Simulation summary

With scalar-relativistic MP2, we obtain for a free pair of neutral sulfur and vanadium atoms (lowest electronic state found, head-on collision, by centre-of-mass energy) (remark: not checked against measurements; less sure, as one determinant describes the pair poorly) a distance of closest approach (at 30 eV) of 1.166 Å.
With scalar-relativistic PBE0, we obtain for an isolated pair of neutral Fe and Xe atoms (lowest electronic state found, head-on collision, by centre-of-mass energy) (remark: not checked against measurements) a distance of closest approach (at 1000 eV) of 0.622 Å and a distance of closest approach (at 3000 eV) of 0.4473 Å.